First-principles data

r2SCAN run on Cu3SbSe4 (space group I-42m, No. 121) finished: percent change of axes for 1 percent of volume (a) = 0.33, percent change of axes for 1 percent of volume (c) = 0.34
r2SCAN+rVV10 run on C6H8NNaO5 (space group Ima2, No. 46) finished: percent change of axes for 1 percent of volume (a) = 0.46, percent change of axes for 1 percent of volume (b) = 0.03, percent change of axes for 1 percent of volume (c) = 0.51
r2SCAN run on rhombohedral Ni3S2 finished: percent change of axes for 1 percent of volume (a) = 0.30, percent change of axes for 1 percent of volume (c) = 0.39
r2SCAN run on FeAl3Si2 (space group Pbcn) finished: percent change of axes for 1 percent of volume (a) = 0.34, percent change of axes for 1 percent of volume (b) = 0.34, percent change of axes for 1 percent of volume (c) = 0.32